Simulation summary

LDA on r2SCAN+rVV10 geometries predicts that a shorted capacitor of polar (Pca21) Hf0.5Zr0.5O2 (001) between Mo(110) electrodes (8 cation planes thick, ordered alloy, bcc Mo strained to fit the film, abrupt single-domain model, polarization counted from cubic fluorite, with Nb in place of the metal of the electrode's first plane at its top interface, polarized away from the top interface) (remark: not checked against measurements) has a shift of the top interface's electron barrier from the unmodified interface's of -0.47 eV.